HSE06-D3(BJ)//r2SCAN+rVV10 predicts that the reaction N-SiBr3* + NH3 → N-SiBr2(NH2)* + HBr (co-reactant's ligand exchange; following N-H* + SiBr4 → N-SiBr3* + HBr; the grafted Si is bonded to one NH of the surface) on β-Si3N4(0001) with respective NH2 and NH surface densities of 6.0 and 6.0 nm⁻² (computational cell spanning 1.50 nm^2) has a theoretical thin-slab E_g including surface states prior to reaction of 4.00 eV, an energy of the slab's highest occupied state with respect to vacuum prior to reaction of -5.50 eV, a vacuum-referenced LUMO level of the slab prior to the reaction of -1.50 eV, a theoretical thin-slab band gap including surface states after the reaction and removal of any gaseous product of 4.40 eV, a slab HOMO energy vs. vacuum after reaction (any gas-phase product removed) of -5.47 eV and a post-reaction slab LUMO (vs. vacuum, any volatile product removed) of -1.07 eV. HSE06-D3(BJ)//r2SCAN+rVV10 predicts that the reaction Mg-O-H* + Zr(NMe2)4 → Mg-O-Zr(NMe2)3* + HNMe2 (next cycle's ligand exchange; following O-H* + MgCp2 → O-Mg(C5H5)* + CpH and then O-Mg(C5H5)* + H2O → O-Mg(OH)* + CpH; the grafted Mg is bonded to two O and one OH of the surface) on α-cristobalite SiO2(101) with 4.9 single silanols per nm² (1.63 nm² cell) (remark: the starting surface has a lower form) has a theoretical thin-slab E_g including surface states prior to reaction of 6.67 eV, an energy of the slab's highest occupied state with respect to vacuum prior to reaction of -8.13 eV, a vacuum-referenced LUMO level of the slab prior to the reaction of -1.46 eV, a theoretical transition-state bandgap of the thin slab with surface states included of 4.37 eV, a theoretical thin-slab band gap including surface states after the reaction and removal of any gaseous product of 4.84 eV and a slab HOMO energy vs. vacuum after reaction (any gas-phase product removed) of -5.70 eV. HSE06-D3(BJ)//r2SCAN+rVV10 predicts that the etch step *AlF + *O + HF(g) + H2O(g) → *AlF-F + *O-H + H2O(g), where F is shared with Al (HF splitting its H-F bond over AlF and O, with H2O as the proton's relay) on alpha-Al2O3(0001) bearing 5.1 terminal F/nm² and 5.1 bridging F/nm² after fluorination (at a site with one Al that starts bonded to O at 1.78, O at 1.80, O at 1.88, O at 1.92, O at 1.97 and F at 1.89 Å, 1.37 nm² cell) has a theoretical E_g of the thin slab before reaction, surface states included of 7.61 eV, an energy of the highest occupied state of the initial slab, referenced to vacuum of -11.20 eV and an E_LUMO − E_vac of the slab before reaction of -3.60 eV. HSE06-D3(BJ)//r2SCAN+rVV10 predicts that the etch step (*Ge)SiH2F → *GeF + SiH2(g) (SiH2 leaving) on Ge(111) with a single hydrogen atom chemisorbed on each first-layer germanium atom (lateral cell size: 1.25 nm²) (remark: its k-points omit Γ, so the gap may be too wide; other bonds change too) has a theoretical thin-slab band gap including surface states after the reaction step and removal of any gaseous product of 1.81 eV, a slab HOMO energy vs. vacuum after reaction, with any gas-phase product removed of -5.17 eV and an E_LUMO of the reacted slab (E_vac = 0, any gas product removed) of -3.36 eV. HSE06-D3(BJ)//r2SCAN+rVV10 predicts that the etch step (*Si)GeBr3 + HBr(g) → *SiH + GeBr4(g) (HBr breaking the last Ge-Si back bond) on Si(111) with a single hydrogen atom chemisorbed on each first-layer silicon atom (lateral cell size: 1.15 nm²) (remark: its k-points omit Γ, so the gap may be too wide) has a theoretical E_g of the thin slab before reaction, surface states included of 1.85 eV, an energy of the highest occupied state of the initial slab, referenced to vacuum of -5.91 eV, an E_LUMO − E_vac of the slab before reaction of -4.06 eV, a theoretical thin-slab band gap including surface states after the reaction step and removal of any gaseous product of 1.85 eV, a slab HOMO energy vs. vacuum after reaction, with any gas-phase product removed of -5.27 eV and an E_LUMO of the reacted slab (E_vac = 0, any gas product removed) of -3.42 eV. r2SCAN+rVV10 predicts that the reaction AsH3(g) → AsH2* + H* (dissociative adsorption; AsH2 goes to the Al rest atom and H to the Al adatom) at an adatom and the nearest rest atom (bare Al and bare Al) on otherwise bare AlN(0001) with a 2x2 array of Al adatoms (computational cell spanning 1.00 nm^2) (remark: its k-points omit Γ, so the gap may be too wide) has a theoretical thin-slab E_g including surface states prior to reaction of 1.51 eV and a theoretical transition-state bandgap of the thin slab with surface states included of 1.32 eV. r2SCAN+rVV10 gives the reaction Sn(NMe2)4 → Sn(NMe2)3* + NMe2* (dissociative adsorption) on clean m-ZrO2(-111) (computational cell spanning 1.33 nm^2) a theoretical thin-slab E_g including surface states prior to reaction of 4.16 eV, a theoretical transition-state bandgap of the thin slab with surface states included of 2.51 eV and a theoretical thin-slab E_g including surface states in the adsorbed-product state of 2.41 eV. HSE06-D3(BJ)//r2SCAN+rVV10 gives the reaction O-H* + SiH(NMe2)3 → O-SiH(NMe2)2* + HNMe2 (first ligand exchange) on hydroxylated m-HfO2(-111) slab carrying 2.3 terminal OH and 2.3 bridging OH groups per square nanometre (computational cell spanning 1.31 nm^2) (remark: other bonds change too) a theoretical thin-slab band gap including surface states after the reaction and removal of any gaseous product of 4.27 eV, a slab HOMO energy vs. vacuum after reaction (any gas-phase product removed) of -5.62 eV and a post-reaction slab LUMO (vs. vacuum, any volatile product removed) of -1.35 eV. HSE06-D3(BJ)//r2SCAN+rVV10 gives the etch step (*Ge)GeCl3 + Cl2(g) → *GeCl + GeCl4(g) (Cl2 breaking the last Ge-Ge back bond; once the site has reacted with 2 Cl2) on Cl-terminated Si0.5Ge0.5(100)-(2×1) with one Cl per dimer atom (at the Ge initially coordinated to three Cl (2.17, 2.17, 2.19 Å) and one Ge (2.57 Å), cleavage of its 2.57 Å bond, 1.22 nm² surface cell) (remark: includes the strain of a crowded layer; its k-points omit Γ, so the gap may be too wide; may include the relief of strain in an etched pit; one random arrangement of the alloy) a theoretical thin-slab band gap including surface states after the reaction step and removal of any gaseous product of 1.87 eV, a slab HOMO energy vs. vacuum after reaction, with any gas-phase product removed of -6.55 eV and an E_LUMO of the reacted slab (E_vac = 0, any gas product removed) of -4.68 eV.